Simulation summary

Calculations on monoclinic ordered MgI1.25Br0.75 (Cm) with PBE+D3 (remark: doubtful: it includes the strain energy of another functional's geometry) yield an E_form of -1.47 eV atom⁻¹.
Calculations on Al_{Zn} in rhombohedral ordered Mg0.5Zn0.5O (R-3m) (1 out of 7) with PBE yield a lattice constant a of 3.052 Å, a c-axis length of 14.84 Å, an average nearest-neighbor distance at the 6-coordinate dopant site of 2.006 Å and a relative variation of the volume per atom of 0.890 %.
Calculations on the rutile TiO2(110) surface (13.1 Å thick layer) with PBE yield an avg. NN distance rNN of 1.875 Å, a film thickness measured between the outermost atomic centers of 12.69 Å and a minimum atomic pair distance r_min of 1.799 Å.
With LDA, we obtain for Sb_{Sn} (14-fold site) in tetragonal Ni4AgCuSn2 (P4/mmm) (dopant: Sb, 12.5%) a density of electronic states g(E) within roughly 0.4 eV on either side of the Fermi level of 0.542 states/eV per atom.